DFT results

[TASK] an O vacancy near the interface of SiO2 on relaxed Si0.5Ge0.5(001), 3.1 Å into the amorphous SiO2 from interface 1, at a site bonded to 2 Si (remark: one site in one model; one charge is only metastable; the same calculation in HSE06 missed its lab check): transition level above valence band of Si0.5Ge0.5 (+1/0) = -2.84 eV